1. oxygen vacancy in amorphous indium–gallium–zinc oxide (In:Ga:Zn atomic ratio 1:1:2), number of atoms: 162, sample index: 2: HSE06 (relaxed in HSE06) + transition-state theory with r2SCAN prefactors (remark: a learned potential made the glass; not checked against measurements) log₁₀(D / cm² s⁻¹) in charge state +2 at 100 °C -19.9, log₁₀(D / cm² s⁻¹) in charge state +2 at 200 °C -15.8, log₁₀(D / cm² s⁻¹) in charge state +2 at 300 °C -13.3, log₁₀(D / cm² s⁻¹) in charge state +2 at 400 °C -11.5
2. bare Mo(110), MoCl5 adsorbed on a full inhibitor layer of thiophene (bound by thiophene → C4H4S*; 2.6 per nm²), less one molecule per cell,, 1.54 nm² cell, gas at 10 Pa: transition-state theory on rev-vdW-DF2//r2SCAN+rVV10 (remark: not checked against measurements; with estimated vibrations) common logarithm of the fraction of sites occupied by the intact molecule at equilibrium at 400 °C, disregarding reactions 0.0